Co(iPr-amd)2 adsorbed on Si-terminated CoSi2(111) precovered with 2.0 N(CH3)2 per nm², 1.49 nm² cell, iPr-amd: N,N'-diisopropylacetamidinate
functional: rev-vdW-DF2
longest C-C bond length within the adsorbate: 1.54 Å
longest Co-N bond length within the adsorbate: 1.91 Å
longest C-N bond length within the adsorbate: 1.46 Å
Co-C bond length within the adsorbate: 2.36 Å